We ran r²SCAN on AsCo₂₄Fe₇ in Pm3̄m, #221 and found that its incompressibility is 200 GPa.
We ran r²SCAN on HfNTi in Cmmm, #65 and found that its incompressibility is 208 GPa.